{"compound": "orthorhombic beryllium silicon nitride", "system": "Co dopant on a Si site, 1 out of 8", "method": "r²SCAN", "net spin moment of the cell [μB]": 5, "largest spin moment on one atom [μB]": 2.935}
{"compound": "rhombohedral LaAlO3", "space_group": "R-3c", "system": "Ru substituting for Al, 12.5% Ru", "method": "r²SCAN", "net spin moment of the cell [μB]": 1, "largest spin moment on one atom [μB]": 0.650}
{"compound": "Ba5Ta4O15", "space_group": "P-3m1", "system": "Hf substituting for Ta (3-fold site), 1 in 4", "method": "r²SCAN", "net spin moment of the cell [μB]": 1, "largest spin moment on one atom [μB]": 0.307}
{"compound": "AlCuI4", "space_group": "I-4, no. 82", "system": "Si dopant on an Al site, 1 out of 5", "method": "GGA-PBEsol", "net spin moment of the cell [μB]": 1, "largest spin moment on one atom [μB]": 0.213}
{"compound": "delafossite CuScO2", "space_group": "R-3m, no. 166", "system": "As dopant on an O site, 3.85% As substitution", "method": "LDA+U", "net spin moment of the cell [μB]": 1, "largest spin moment on one atom [μB]": 0.294}
{"compound": "VAlSrO5", "space_group": "C2/c, no. 15", "system": "neutral vanadium-site vacancy, supercell of 32 atoms", "method": "r²SCAN", "net spin moment of the cell [μB]": 1, "largest spin moment on one atom [μB]": 0.431}
{"compound": "Cu3V2O8 (copper(II) orthovanadate)", "space_group": "P-1, no. 2", "system": "Hf dopant on a vanadium site, 1 out of 4", "method": "r2SCAN+D3(BJ)-ATM", "net spin moment of the cell [μB]": 5, "largest spin moment on one atom [μB]": 0.694}
{"compound": "NaFeO2", "space_group": "Pc", "system": "Mn substituting for Fe, 1 in 8", "method": "r²SCAN", "net spin moment of the cell [μB]": 1, "largest spin moment on one atom [μB]": 3.686}
{"compound": "Co5Zr4Hf", "space_group": "P4/mmm, no. 123", "system": "Y dopant on a Zr site (site 1 of 2), 1 out of 16", "method": "r²SCAN", "remark": "doubtful", "net spin moment of the cell [μB]": 18.87, "largest spin moment on one atom [μB]": 1.481}
{"compound": "SrGa2Se2Te2", "space_group": "Cccm", "system": "neutral Ga vacancy, 28-atom cell", "method": "GGA-PBEsol", "remark": "doubtful", "net spin moment of the cell [μB]": 0.495, "largest spin moment on one atom [μB]": 0.087}
{"compound": "Ga2B4As3Sb3", "space_group": "P3m1, no. 156", "system": "neutral Sb-site vacancy (site 3 of 3), supercell of 36 atoms", "method": "GGA-PBEsol", "remark": "doubtful", "net spin moment of the cell [μB]": 0.298, "largest spin moment on one atom [μB]": 0.030}
{"compound": "AlCuF6", "space_group": "R-3, no. 148", "system": "neutral Al-site vacancy, supercell of 32 atoms", "method": "GGA-PBEsol", "net spin moment of the cell [μB]": 5, "largest spin moment on one atom [μB]": 1.097}